orthorhombic Na2S5 [Pnma], at T = 300 K | DFT-r2SCAN | lattice thermal conductivity (a): 0.89 W/(m K) | lattice thermal conductivity (b): 0.81 W/(m K) | lattice thermal conductivity (c): 0.89 W/(m K)